Calculated properties

monoclinic InAl<sub>2</sub>P<sub>2</sub>As (space group Cm) was studied in PET-OMAD-S (machine-learned potential), where its formation energy from the elements equals -0.41 eV/atom.
Within SevenNet-l3i5 (machine-learned potential), tetragonal cadmium tin sulfide (CdSn<sub>4</sub>S<sub>5</sub>) (space group I4) is found to have a formation energy from the elements of -0.44 eV/atom.